r2SCAN+rVV10 shifted to the HSE06 gap predicts that C4H3NO4S4 (P21/c, monoclinic) has a refractive index extrapolated to infinite wavelength of 2.02, an electronic dielectric constant of 4.10, a real part of the complex refractive index at 589 nm of 2.40, a long-wavelength birefringence of 0.503, a birefringence at a wavelength of 589 nm of 0.887 and an energy at which direct absorption first reaches 1 per micrometre of 2.24 eV. r²SCAN gives Ga2Zn6Au (Immm, orthorhombic) a L* (CIELAB colour) of 86, an a* coordinate in CIELAB color space of 6, a CIELAB b* of -1 and a chroma C* of 6. r²SCAN gives CuLi2H3 (C2/c, monoclinic) a conduction-band density-of-states effective mass of 0.46 m_0, an effective density of states at the conduction band edge at room temperature of 7.9e+18 cm^-3, a splitting between the lowest and second-lowest conduction bands of 0.80 eV, an effective hole mass of 0.68 m_0, a density-of-states mass md* for holes of 1.2 m_0 and an effective density of states in the valence band at room temperature of 3.2e+19 cm^-3. r²SCAN predicts that Al12CuCo4 (C2/m, monoclinic) has a Co 3d PDOS at EF (states/eV/Co atom) of 0.44, a Cu 3d PDOS at EF (states/eV/Cu atom) of 0.052 and an Al 3p PDOS at EF (states/eV/Al atom) of 0.13. HSE06 predicts that IrTl2Na2O6 (C2/m, monoclinic) has a theoretical bandgap Eg for a single spin orientation of 1.54 eV. r²SCAN predicts that CrRhAl5 (P4/mmm) has a net magnetization of 0.34 T and a spin polarization ratio at the Fermi level of 9 %. r²SCAN gives Ga3ZnAg4 (Immm, orthorhombic) a V/N of 17.0 Å3/atom. r2SCAN+U gives KUGeO5 (C2/c) an effective mass of electrons along the crystallographic b axis of 2.3 m_0, an electron effective mass along a direction 13° from [100] of 3.5 m_0 and an electron mass 13° off the ab-plane normal of 7.5 m_0. r2SCAN+rVV10 gives CeNaTeS (R3m, rhombohedral) a max. atomic-sphere spin moment ms of 1.01 μ_B. r2SCAN+rVV10 shifted to the HSE06 gap predicts that C20H34N6NiO4 (P-1) has a n(589 nm) at 31° from the a axis of 1.59, a refractive index at 589 nm in a direction 27° from the b axis of 1.73 and a n(589 nm) at 35° from c of 1.74. r²SCAN predicts that MnCrP (P-62m, hexagonal) has a Re(ε) at 633 nm of 3.8 and a dielectric loss factor ε″ at 633 nm wavelength of 20. r²SCAN gives SnNbMg14 (Amm2, orthorhombic) a magnetic moment of 0.00 Bohr magnetons per atom. r2SCAN+rVV10 gives Li3CeTe3 (R-3) an electric field gradient Vzz at Li of -0.016 ×10²¹ V/m², a Li quadrupolar asymmetry parameter ηQ of 0.57, a Li quadrupolar coupling magnitude of 0.016 MHz, a highest zero-field quadrupole resonance frequency of the Li nuclei of 0.008 MHz, an electric field gradient Vzz at Te of 3.45 ×10²¹ V/m² and a Te quadrupolar asymmetry parameter ηQ of 0.51. r2SCAN+U shifted to the HSE06 gap predicts that VZn2O4 (P4122, tetragonal) has a RI at 589 nm (polarization ⊥ c) of 2.28 and a c-axis refractive index at 589 nm of 2.19. r²SCAN predicts that Y2NiPd3Ge4 (P-4m2) has a bandwidth of hyperbolic dispersion of 0.00 eV and an interband ε2 averaged over 800–2500 nm of 28. r²SCAN predicts that ordered LaRh2Ga1.5Al0.5 (P-4m2, tetragonal) has an average Bader charge of La of 1.60 e, an average Bader charge of Rh of -1.32 e, an average Bader charge of Ga of 0.17 e and an average Bader charge of Al of 1.54 e. r2SCAN+rVV10 gives MnP2S6 (R3, rhombohedral) a conduction-band density-of-states effective mass of 4.8 m_0, an effective density of states at the conduction band edge at room temperature of 2.6e+20 cm^-3, a separation between the lowest conduction band and the next one of the same spin of 0.18 eV, an energy of the opposite-spin conduction band minimum above the CBM of 0.70 eV, an effective hole mass of 1.7 m_0 and a density-of-states mass md* for holes of 4.7 m_0. r²SCAN gives La6Si2N (P21/c, monoclinic) an average Bader charge of La of 0.97 e, an average Bader charge of Si of -2.02 e and an average Bader charge of N of -1.79 e. r²SCAN gives In3RuLa3Ge2 (P-62m, hexagonal) an unscreened intraband plasma energy of 2.29 eV, a lowest of the three principal unscreened plasma energies of 2.16 eV, an energy of the lowest-lying plasmon of 13.07 eV, a solar absorptance of an opaque sample of 49 %, a luminous transmittance T_lum for a 10 nm thin film of 19 % and a bandwidth of hyperbolic dispersion of 0.00 eV. r²SCAN gives GaRuCoMn (F-43m, cubic) an unscreened intraband plasma energy of 3.10 eV, an energy of the lowest-lying plasmon of 15.52 eV, a solar absorptance of an opaque sample of 45 %, a luminous transmittance T_lum for a 10 nm thin film of 17 % and an interband ε2 averaged over 800–2500 nm of 31. r2SCAN+U predicts that SrNi2O4 (P21/m) has a shear modulus of elasticity of 54.8 GPa, a tensile modulus of 144 GPa, a Poisson's ratio σ of 0.31, a ρ of 5.31 g cm⁻³, a hydrostatic bulk modulus of 129 GPa and a universal anisotropic index of 1.4. r²SCAN gives Y5Pd4Pt (P4/mmm) a shear modulus of elasticity of 35.1 GPa, a tensile modulus of 94.4 GPa, a Poisson's ratio σ of 0.35, a ρ of 8.29 g cm⁻³, a hydrostatic bulk modulus of 102 GPa and a universal anisotropic index of 0.05. r2SCAN+rVV10 predicts that Pu2OBr8 (Immm, orthorhombic) has an average Bader charge of Pu of 2.16 e, an average Bader charge of O of -1.01 e and an average Bader charge of Br of -0.41 e. HSE06 predicts that Pd4Co3CaO12 (Im-3, cubic) has a maximum absolute local magnetic moment on Co (atomic-sphere integration) of 2.42 μ_B.